Simulation summary

[GGA-PBEsol] FePtPdNi (Pmmm): density of states within about 0.2 eV of the Fermi level = 0.846 states/eV per atom, mean Fermi velocity = 3.029 10⁵ m/s, spin polarisation near the Fermi level = -56.11 %, largest spin moment on one atom = 3.137 μB
[GGA-PBEsol] cesium hexabromoselenate(IV) (Fm-3m), -0.5% biaxial strain in the (001) plane: density = 4.524 g/cm³, mean distance to the nearest neighbour = 2.839 Å, shortest distance from Br to its first shell of neighbours = 2.576 Å, longest distance from Br to its first shell of neighbours = 2.577 Å, strain normal to the (001) plane = 0.444 %
[r2SCAN0] Hf2ZrTiO8 (C2/m), -2.25% biaxial strain in the (001) plane: computed band gap = 5.21 eV
[GGA-PBE] AgBi2 (P6/mmm): volume = 28.7 Å³ per atom
[HSE06@PBE] willemite-II trisilicon tetranitride: computed band gap = 5.56 eV [experiment: Si3N4 (amorphous): band gap 5.0 eV (298 K)]
[PET-OMat-S (machine-learned potential)] V2TaWC4 (C2/m): bulk modulus = 292 GPa
[PBE+U] Mo4Cr2TlO17 (P-3m1): largest spin moment on one atom = 2.240 μB
[PET-MAD-S 1.6+D3(BJ) (machine-learned potential)] Lu2ScInN4 (I-4m2): elastic constant C44 = 142.3 GPa, Poisson's ratio (Hill average) = 0.195, longitudinal speed of sound in a polycrystal = 6.238 km/s, transverse speed of sound in a polycrystal = 3.840 km/s, elastic Debye temperature = 544.6 K
[optB88-vdW] Fe2GaAs (P2_1), +2% biaxial strain in the (001) plane, other dimensions held (remark: doubtful: the gap is so narrow that the bands may be crossed or inverted): computed smallest direct gap = 0.040 eV
[GGA-PBE] ordered Ga0.5Al0.5N (P3m1): mean electron effective mass = 0.23 electron masses
[PET-OMat-S (machine-learned potential)] BiSbSeTe2, sheet, -3% uniaxial strain along a shortest lattice vector: energy relative to the unstrained cell = 4.697 meV/atom, uniaxial stress, positive in tension = -1.610 N/m
[GGA-PBEsol] MgZn5S4Te2 (P3m1), +1.5% biaxial strain in the (0001) plane: computed band gap = 0.24 eV
[GGA-PBE] NbIr (Pmma): density of states within about 0.2 eV of the Fermi level = 1.005 states/eV per atom, mean Fermi velocity = 4.096 10⁵ m/s
[GGA-PBE] Ho3Co6In5 (Immm): formation energy = -0.18 eV per atom
[PW91] ordered Sn0.5Si0.5O2 (Cmmm), -1.5% biaxial strain in the (010) plane: volume = 10.1 Å³ per atom
[DFT-LDA] Tl2TaNbO6 (P4/mmm), +3% uniaxial strain along [110], other dimensions held (remark: doubtful: the gap is so narrow that the bands may be crossed or inverted): computed band gap = 0.06 eV